DFT results

ordered Hf0.5Zr0.5O2 (Pc, monoclinic), strontium replacing hafnium neighboring tantalum replacing hafnium, polar orthorhombic phase, Hf and Zr in alternate (001) planes, charge -2, spin 1/2, about C1 symmetry, nucleus: Ta with 7 O at 2.02 to 2.33 Å, part of the defect and with the most spin by hybrid DFT (HSE06) (remark: transition-metal guests' couplings missed their lab check; much of the isotropic part may be the PAW potential's error; the PAW potential made test molecules' isotropic parts too large; the orbital term is left out, and may be large; the isotropic part lacks core polarization; in a test radical the isotropic part was over 25% off the all-electron value) -> ¹⁸¹Ta isotropic hyperfine constant a -461 MHz
w-AlN, magnesium replacing aluminum neighboring a hydrogen interstitial, net spin 1 μB at charge +1 and 0 μB at charge 0 by hybrid DFT (HSE06) (remark: from an extrapolated curve; such barriers missed their lab check, and real ones can be far lower) -> hole capture barrier from Marcus theory (initial charge state 0) 0.11 eV
a free-standing (100) film of 6 cation layers cut from antipolar orthorhombic (Pbca) ZrO2, indexed on a 10.1 × 5.3 × 5.1 Å cell, with 1 NH3 taken up on each face per 27 Å² cell by r2SCAN+rVV10 (remark: not checked against measurements; the bare film is only metastable) -> average adsorption energy E_ads per NH3 molecule, referenced to the clean slab (negative if favourable) -1.588 eV
SiO2 on polar-face GaN, Ga dangling bond (backed by three N) with added Cl (charge +2; 0.1 Å into the amorphous SiO2 from the interface at the Ga face (0001) of GaN; nearest its centre are Cl at 1.3 Å, Ga at 1.3 Å and N at 2.1 Å) in a stack by PBEsol on HSE06 geometries (remark: atoms' shifts narrowly missed their lab check; one small model of the interface; the passivant doesn't stay bonded at the defect; the defect has rebonded away from its first site) -> initial-state Ga 2p BE with the defect minus that without it, for one atom 2.8 Å from the defect center 1.79 eV, initial-state N 1s BE with the defect minus that without it, for one atom 2.9 Å from the defect center 1.30 eV, initial-state O 1s BE with the defect minus that without it, for one atom 3.1 Å from the defect center 1.44 eV, initial-state Ga 2p BE with the defect minus that without it, for one atom 3.1 Å from the defect center 0.69 eV, initial-state Si 2p BE with the defect minus that without it, for one atom 3.4 Å from the defect center 1.77 eV, initial-state contribution to the defect-induced Ga 2p binding-energy shift ΔE_B of an individual atom 3.8 Å from the defect center (algebraically lower of 2 distinct shifts at that distance) 0.77 eV
tetragonal P4mm PbTiO3(001) ferroelectric capacitor with Cr(001) electrodes under short-circuit boundary conditions, 16 cation planes thick, ending in TiO2 below and PbO above, bcc Cr strained to fit the film, abrupt single-domain model, polarized away from the top interface by LDA on r2SCAN+rVV10 geometries (remark: the same calculation in HSE06 missed its lab check; sensitive to the k-mesh; carriers spilled into the film in r2SCAN+rVV10, so barriers and fields reflect a pinned band edge, not the interface) -> conduction-band offset from the electrode Fermi level (P away from the interface) -0.11 eV, conduction-band offset from the electrode Fermi level (P toward the interface) -0.21 eV, hole barrier height for polarization directed away from the interface 1.73 eV, Φ_p (P pointing toward the interface) 1.82 eV
bilayer of MoSiGeN4 (N-Si-N-Mo-N-Ge-N from the bottom) in AbBcBbA CbBaBbC stacking, sites lettered from the bottom, anions in capitals by HSE06-D3(BJ) on r2SCAN+rVV10 geometries (remark: not checked against measurements) -> electrostatic potential of the top vacuum region relative to the bottom one -1047.7 mV
gas-phase dissociative electron attachment e⁻ + LaEt3 → LaEt2 + C2H5⁻ by PBE0-D3(BJ)//ωB97X-D3(BJ) (remark: not checked against measurements) -> thermochemical onset at 0 K 2.99 eV
Si–Si bond rupture in aqueous medium with HF as the etching species (silicon represented by the cluster SiH(SiH3)2–SiH3), 2 further explicit waters, etchant at 1 mol/L, an alternative to the lowest path found, associative path by r2SCAN-D4/SMD//B3LYP-D4 (remark: this method missed its lab check) -> largest free energy barrier at 25 °C measured from the reactants or any preceding minimum 133.3 kJ mol⁻¹